At the HSE06-D3(BJ) level, the band of the bend of OH bonded to Si (mixed with the Si-O stretch of OH bonded to Si; one mode per cell) at the reacting site before the step O-HfBr3* + H2S → O-HfBr2(SH)* + HBr (earlier: HfBr4 binds at O-H and loses Br as HBr) on alpha-cristobalite SiO2 (101) surface carrying 4.9 × 10¹⁴ single silanols/cm² (1.6 nm² cell) (remark: not checked against measurements) shows an integrated IR absorption intensity per cell, polarised along the surface normal of 43 km/mol.